Computed values

compound; symmetry; method; remark; maximum polar LO phonon wavenumber [cm-1]
FeO6RhSr; P312; r2SCAN+U and HSE06; -; 668
ordered Mg0.5Zn0.5Se; P-4m2; r2SCAN and r2SCAN+rVV10; -; 351
C6CoCs2N6Na; P2_1/c; r²SCAN; -; 2186
Ag2BeGeO4; I-4; r²SCAN; -; 849
AlF4K; P2_1/m; r²SCAN; -; 787
BaMgSnTe3; P2_1/m; r2SCAN and r2SCAN+rVV10; -; 293
Ge6N8Sr; Imm2; r²SCAN; -; 923
Ba2Nb2O10Te; Pbca; r²SCAN; -; 886
BaCoO7P2; P-1; r2SCAN+U and HSE06; -; 1260
ordered Sn0.875Ge0.125O2; Immm; r²SCAN; -; 764
MnS4Zn3; P3m1; r2SCAN and HSE06; -; 349
O6Sb2U; C2/m; r2SCAN and r2SCAN+rVV10; -; 901
ErKO2; R-3m; r²SCAN; -; 529
half-Heusler GePtTi; F-43m; r²SCAN; -; 272
AsBeCsO4; Pna2_1; r²SCAN; -; 1030
Ca3O8Ta2; Cmce; r²SCAN; -; 871
LaRbS2; R-3m; r2SCAN and r2SCAN+rVV10; -; 286
InGa7As8; F-43m; r²SCAN; -; 280
Cu2Ga2TeS3; C2; r²SCAN; -; 363
ClDyMoO4; C2/m; r²SCAN; -; 1003
Ba3O9Ta2Zn; P-3m1; r²SCAN; -; 812
GaS6Y3; Cmc2_1; r²SCAN; -; 386
Sr2V2O7; P-1; r²SCAN; -; 987
B2Ba2ClHoO6; P2_1/m; r²SCAN; -; 1401
Bi2O4Sr; C2/m; r2SCAN and r2SCAN+rVV10; -; 688
BaGaAlTe4; P4/nbm; r2SCAN and r2SCAN+rVV10; -; 354
Cs2DyCl5; Pnma; r2SCAN and r2SCAN+rVV10; has imaginary modes; 300
K2PdF4; C2/m; r²SCAN; -; 565
Na2O3Se; P2_1/c; r²SCAN; -; 811
SeS; C2; r2SCAN and r2SCAN+rVV10; -; 543
CoCrMgS4; Imma; r2SCAN and HSE06; -; 418
Na2Mg(CO3)2; R-3; r²SCAN; -; 1591